Calculated properties

| crystal | system | method | remark | result |
|---|---|---|---|---|
| 4H-SiC(0001), with one H on each top Si atom, after adsorbing 24.4 O per nm² | reaction H2O(g) → O(surface) + H2(g), simulation cell with a 0.98 nm² cross-section parallel to the surface | HSE06//r2SCAN+rVV10 | r2SCAN+rVV10 missed its lab check on metals; a rebuilt layer, which a real surface needn't reach; on the hexagonally stacked one of this polytype's two terraces | mean ΔE_rxn from zero up to this coverage -0.94 eV |
| amorphous In-Ga-Zn oxide (In:Ga:Zn = 1:3:2) | Ga atom (bonded to 4 O; 3.68 Å from the defect) at interstitial H (charge -1; as H on metal; nearest metals Ga at 1.6 Å, Ga at 2.5 Å, Zn at 2.8 Å, Zn at 2.9 Å and Zn at 3.4 Å) | r²SCAN | such values missed their lab check; a learned potential made the glass; usually not the lowest form at this charge; includes a lasting rearrangement of the glass | ⁷¹Ga quadrupole coupling C_Q (eQV_zz/h) 19.6 MHz; quadrupole asymmetry parameter η 0.56 |